{"compound": "A15 IrV3", "system": "Pt_V, 1-in-24 replacement", "method": "DFT (r2SCAN)", "lattice constant a [Å]": 4.763, "mean distance from the doped site to its 14 nearest neighbours [Å]": 2.792, "change in volume per atom [%]": 0.455}